Simulation summary

Crystal & Symmetry & System & Theory & Remark & Enthalpy of formation [eV per atom] \\
\hline
Bi$_{4}$GeSe$_{3}$ & No. 13 & - & BEEF-vdW & doubtful: it includes the strain energy of another functional's geometry & -0.08 \\
ordered Hf$_{0.5}$Ti$_{0.5}$IrCoGa & No. 115 & - & DFT-LDA & doubtful: it relaxed to a cell whose proportions differ from the given one's by over 8% & -0.68 \\
Mo$_{2}$NiCo & No. 123 & - & r2SCAN meta-GGA & doubtful & 0.11 \\
BaGeS$_{2}$O$_{8}$ & No. 166 & - & HSE06 hybrid DFT & - & -1.84 \\
PbHg$_{2}$ZnS$_{4}$ & No. 160 & - & r2SCAN meta-GGA & - & -0.40 \\
Co2NiPd2Al5 & P-1 & - & HSE06 hybrid DFT & doubtful: it includes the strain energy of another functional's geometry & -0.65 \\
SnTiSSe3 & Pm & - & r²SCAN+rVV10 & - & -0.87 \\
CaCoNiGe$_{2}$ & No. 119 & - & HSE06 hybrid DFT & doubtful: it includes the strain energy of another functional's geometry & -0.45 \\
Ta$_{2}$PdSb$_{3}$ & No. 115 & - & DFT-LDA & - & -0.18 \\
V$_{7}$Mo & No. 123 & - & PET-OMAD-S (machine-learned potential) & - & -0.04 \\
Ga$_{4}$NAs$_{2}$Sb & No. 160 & - & MS-PBEl & doubtful: it includes the strain energy of another functional's geometry & -0.02 \\
Mn2Pd5Si & Pbam & - & vdW-DF2 & not the ground state; doubtful: it includes the strain energy of another functional's geometry & -0.21 \\
In$_{5}$P$_{2}$Bi$_{2}$Sb & No. 5 & - & SG4 & - & 0.01 \\
CdMgSe2 & Cmc21 & - & r2SCAN meta-GGA & - & -1.03 \\
CH$_{8}$N$_{4}$O$_{4}$Se & No. 2 & - & optB88-vdW & doubtful: it includes the strain energy of another functional's geometry & -0.41 \\
SrPtBr$_{6}$ & No. 148 & - & r2SCAN meta-GGA & - & -1.21 \\
BaCF & No. 12 & - & BLYP+D3 & doubtful: it includes the strain energy of another functional's geometry & -2.33 \\
Hf5In11 & P4mm & - & r2SCAN meta-GGA & - & -0.18 \\
AgAuO2 & Cmcm & - & optB86b-vdW & doubtful: it includes the strain energy of another functional's geometry & -0.09 \\
Sr4N2HCl & R-3m & - & DFT (PBEsol) & - & -1.12 \\
ZrTaCSn & No. 156 & ordered P3m1 structure with 17% unlike-atom pairs & BLYP & doubtful: it includes the strain energy of another functional's geometry & -0.50 \\
Ba$_{3}$Sr$_{2}$CaO$_{6}$ & No. 5 & - & HSE06 hybrid DFT & - & -2.69 \\
HfZr$_{2}$SnTe$_{8}$ & No. 10 & - & DFT-LDA & doubtful: it includes the strain energy of another functional's geometry & -0.64 \\
HfGeO$_{4}$ & No. 12 & - & SCAN & doubtful: it includes the strain energy of another functional's geometry & -2.77 \\